Calculated properties

With PBE0-D3(BJ), we obtain for the gas-phase reaction ReO3F → ReO3 + F a Re-F distance to the leaving ligand in the reactant of 1.833 Å, a total Wiberg-Mayer bond order to the leaving ligand of 0.66, a relaxed force constant of the bond that breaks of 522 N/m, a Bader charge on the leaving ligand in the reactant of -0.60 e and an electronic dissociation energy to unrelaxed fragments of 540 kJ/mol.

With PBE0-D3(BJ), we obtain for the gas-phase reaction ReF → Re + F (remark: a ground state's spin is unsure) a Re-F distance to the leaving ligand in the reactant of 1.828 Å, a total Wiberg-Mayer bond order to the leaving ligand of 0.93, a relaxed force constant of the bond that breaks of 518 N/m, a Bader charge on the leaving ligand in the reactant of -0.62 e and an electronic dissociation energy to unrelaxed fragments of 401 kJ/mol.